Simulation summary

r2SCAN molecular dynamics gives one impact of a neutral 8 eV He atom on bare W(100) slab (incident along the normal, on a line that passes 0.81 Å from W at the top and 1.67 Å from W 1.5 Å below the top, slab at 0 K, depths below the host's highest atom, negative above it) (remark: one trajectory, not a mean) a projectile dNN (t = 19.3 fs) of 1.89 angstrom, a projectile dNN (t = 23.1 fs) of 2.26 angstrom, a projectile dNN (t = 30.5 fs) of 2.01 angstrom, a projectile dNN (t = 37.5 fs) of 2.35 angstrom, a projectile dNN (t = 44.3 fs) of 3.25 angstrom and a projectile dNN (t = 51.1 fs) of 3.78 angstrom.
CCSD(T)//ωB97X-D3(BJ) gives the dissociation of an isolated CF3SO3H molecule into CF3SO3 and H⁻ upon capture of a free electron (parent molecule: trifluoromethanesulfonic acid) (remark: not checked against measurements) a thermochemical threshold at 0 K of 3.99 eV.
transition-state theory on rev-vdW-DF2//r2SCAN+rVV10 gives bis(ethylcyclopentadienyl)ruthenium adsorbed on a full inhibitor layer of 1,2,4-triazole (bound by triazole → C2H3N3*; 3.8 per nm²) on bare ruthenium(0001) (1.57 nm² cell, gas at 10 Pa) (remark: not checked against measurements; with estimated vibrations) a log10 of the equilibrium fractional coverage by the intact molecule at 250 °C, ignoring reactions of -8.4.
ωB97M-V//ωB97X-D3(BJ) gives the dissociation of an isolated SiCl3(OH) molecule into SiCl2(OH) and Cl⁻ upon capture of a free electron (remark: not checked against measurements) a thermochemical threshold at 0 K of 1.28 eV.
transition-state theory on ωB97M-V//r2SCAN+rVV10 predicts that the reaction [C2H3O2]* + Zr(NMe2)4 → NMe2* + [C2H3O2]Zr(NMe2)3* (Zr(NMe2)4 = tetrakis(dimethylamido)zirconium) at a full inhibitor layer of acetic acid (bound by AcOH + OH* → C2H3O2* + H2O; 4.5 per nm²), less one molecule per cell, on hydroxylated m-ZrO2(-111) with 4.5 bridging OH/nm² (1.33 nm² cell, gas at 10 Pa) (remark: not checked against measurements; from a constrained structure, not a true saddle; the constraint may raise the top; with estimated vibrations) has a log10 of the rate constant from the adsorbed state in s⁻¹ at 250 °C of 2.1.
rev-vdW-DF2 predicts that the SiI3OCH(CH3)2/TiSi2(021) adsorption system (C49 phase, Si outermost layer, axes ordered a < c < b) has a shortest I–Si bond length between adsorbate and surface of 2.96 angstrom, a shortest I–Ti bond length between adsorbate and surface of 2.98 angstrom, a d(C–C) in the adsorbate of 1.52 angstrom, a carbon–oxygen bond length in the adsorbate of 1.47 angstrom, an oxygen–silicon bond length in the adsorbate of 1.63 angstrom and a length of the longest Si-I bond within the adsorbed species of 2.62 angstrom.
rev-vdW-DF2 gives Si-terminated MnP-type RhSi(011) with one Si atom replaced by S at a depth of 1.4 Å (axes b < a < c, S relaxes off the site) (remark: this method missed its lab check on pure metals; reference state: run without spin, though it may be magnetic) a segregation energy relative to the equivalent site 4.2 Å below the surface (negative if this site is favored) of -0.30 eV.
DFT-r2SCAN gives a B interstitial (B_i) in Ir (Fm-3m) (most stable site, B next to 6 Ir, B taken from B2H6 with release of H2) (remark: this method missed its lab check on heats of solution) a solution energy without ZPE correction of 1.06 eV and a ZPE-corrected solution energy of 0.75 eV.